DFT results

compound & case & functional & remark & result \\
\hline
non-crystalline Si3N4 with 4.3 surface NH2 and 4.3 surface NH per square nanometer & reaction [C2H3O2]* + Mo(PhEt)2 → [C2H3O2]Mo(PhEt)* + PhEt (Mo(PhEt)2 = bis(ethylbenzene)molybdenum) at a full inhibitor layer of acetic acid (bound by AcOH + NH2* → C2H3O2* + NH3; 4.3 per nm²), less one molecule per cell,, 1.16 nm² supercell, gas pressure 10 Pa & transition-state theory on r²SCAN+rVV10 & not checked against measurements; from a constrained structure, not a true saddle; its edge-sharing tetrahedra may be unusually reactive; one patch of a glass that a learned potential made; the constraint may raise the top; the slab has a lower form; with estimated vibrations & Arrhenius activation energy at 250 °C, relative to the adsorbed state 1.97 eV; log₁₀ of the Arrhenius prefactor for the surface reaction starting from the adsorbed state, in s⁻¹, at 250 °C 11.6; log k (base 10, k in s⁻¹) for the surface reaction from the adsorbed state at 250 °C -7.4; log10 of the reactive sticking coefficient at 250 °C -16.6 \\
Si-O bond breaking by HF(aq) in SiO2 modeled as a SiF3-OSiF3 cluster & explicit solvation by 3 further H2O, 1 mol dm⁻³ etchant, by an associative mechanism & LC-ωPBE-D3(BJ)/SMD//B3LYP-D4 & this method missed its lab check & ΔG‡ at 25 °C (maximum rise in G from the reactants or any prior minimum) 28.9 kJ mol⁻¹; base-10 logarithm of the per-bond Eyring rate in s⁻¹ at 25 °C and an etchant concentration of 1 mol L⁻¹ 7.7 \\
Cl on O's site in amorphous In-Ga oxide (In:Ga = 1:1) & charge +1, as a chloride ion, with Cl bonded to Ga at 2.37 Å, In at 2.51 Å, In at 2.57 Å & DFT-r2SCAN & a learned potential made the glass & largest harmonic vibrational wavenumber with only the defect atoms free to move 295 cm-1; Bader charge of that Cl -0.62 e \\
clean Mo(110) surface versus an a-SiO2 surface with 4.1 OH groups per nm² & initial uptake of bis(ethylbenzene)molybdenum after the inhibitor acetylacetone (enol) (100 Pa; a layer with a one-molecule gap in each cell wherever it stays), precursor supplied at 10 Pa & transition-state theory on r²SCAN+rVV10 (no better than guessing on published processes) & this method missed its lab check on sticking probabilities; first steps on ideal surfaces, not a film's selectivity; one patch of a glass that a learned potential made; the limits are for a further step that takes 1 s or no time; the slab has a lower form; this approach missed its lab check on selectivity; uptake on Mo(110) may be too high; uptake on SiO2 is rough & lower bound on the orders of magnitude by which uptake is faster on Mo(110) than on SiO2 at 150 °C 2.8; lower bound on the orders of magnitude by which uptake is faster on Mo(110) than on SiO2 at 250 °C 2.2; lower bound on the orders of magnitude by which uptake is faster on Mo(110) than on SiO2 at 350 °C 1.8; upper bound on log10 of the uptake-rate ratio, Mo(110) to SiO2, at 150 °C 4.3; upper bound on log10 of the uptake-rate ratio, Mo(110) to SiO2, at 250 °C 6.0; upper bound on log10 of the uptake-rate ratio, Mo(110) to SiO2, at 350 °C 7.3 \\
asymmetric Σ3 [1-10] tilt grain boundary with (331)/(5 5 11) boundary planes in fcc Rh & - & DFT-r2SCAN & this method missed its lab check & grain boundary formation energy 0.673 J/m²; ΔV/A 0.16 Å \\
polar orthorhombic (Pca21) Hf0.5Zr0.5O2 with Sc on 6.25% of the cation sites and compensating vacancies on 1.56% of the O sites & (111) film at -3% biaxial strain, one quasi-random Hf15Zr15Sc2O63 cell, single domain, axis 1 the long one and 3 along the polarization as counted from fluorite & DFT-r2SCAN & not checked against measurements & elastic constant C11 421 GPa; elastic constant C22 415 GPa; elastic constant C33 409 GPa; elastic constant C23 145 GPa; elastic constant C13 145 GPa; elastic constant C12 185 GPa \\
the reaction SiCl* + H* → HCl* + Si* on Si-terminated Mo5Si3(110) & - & harmonic transition-state theory on rev-vdW-DF2 & this method missed its lab check on barriers & 200 °C forward rate constant per site at unit coverages, log10(k/s⁻¹) -7.0; 300 °C forward rate constant per site at unit coverages, log10(k/s⁻¹) -3.4; 400 °C forward rate constant per site at unit coverages, log10(k/s⁻¹) -0.8; 300 °C reverse rate constant per site at unit coverages, log10(k/s⁻¹) 10.6 \\
gas-phase dissociative ionization e⁻ + HfCp2Me → HfCp2⁺ + CH3 + 2 e⁻ & - & PBE0-D3(BJ)//ωB97X-D3(BJ) & not checked against measurements & thermochemical threshold E_th(0 K) 8.41 eV \\